Mn2Rh2S5 in Pbcn by r2SCAN+rVV10 → net magnetic moment μ 0.00 μ_B/atom
Fe2GeN in P63/mmc by a learned potential, on a structure that the potential relaxed and DFT didn't → MLIP-relaxed volume (no DFT relaxation) 10.59 Å3/atom, formation energy from a machine-learning potential on its own relaxed structure without DFT relaxation 0.080 eV atom⁻¹, MLIP energy above competing phases (MLIP-relaxed structure, no DFT relaxation) 186 meV/atom
ZrTiZn4 in F-43m by r²SCAN → G 73 GPa, tensile modulus 181 GPa
Cu3FeRh4O9 in P-6m2 by r2SCAN+U → formation energy -0.99 eV atom⁻¹
LiCu2VO4 in I-42m by r2SCAN+U+rVV10 → formation energy -1.71 eV atom⁻¹
Mn14CoGe(210) in Pm-3m by r²SCAN → surface energy γ 1.61 J m-2
chalcopyrite BeSiN2 in I-42d by derived from diffusion Monte Carlo on cohesion (with LDA's fixed nodes) and from the RPA on formation and cohesion (on r2SCAN's orbitals) → RPA underestimation of the cohesive energy 0.21 eV atom⁻¹
ClF·HF in P21/m by rev-vdW-DF2 → average volume per atom 15.3 Å3/atom
KCuTe in P63/mmc by optB86b-vdW → calculated density 4.51 g/cm^3
Li23PdTe12 in Pmm2 by r²SCAN → calculated Eg 0.00 eV
Fe3Ge in I4/mmm by r²SCAN → formation energy -0.03 eV atom⁻¹
rutile-type tellurium dioxide by r2SCAN+rVV10 → calculated Eg 0.00 eV; vs measured: TeO2 (amorphous): optical gap 3.44 eV
Nb3NiSi2 in P21/m by r²SCAN → average volume per atom 14.9 Å3/atom
Pb3Ti2O7 in I4/mmm by HSE06 → calculated Eg 2.65 eV
Na6Cd2O2(O2)3 in P-6m2 by r2SCAN+rVV10 → calculated density 4.12 g/cm^3, formation energy with respect to competing phases 67 meV/atom, cohesion energy 3.20 eV atom⁻¹
CuHg2NiO4 in P2/c by r²SCAN → bulk modulus K 117 GPa